| formula | symmetry | case | theory | energy relative to the fcc structure [meV/atom] |
|---|---|---|---|---|
| hcp Ag | P63/mmc | hcp (A3) input geometry | EAM (force field) | 0.33 |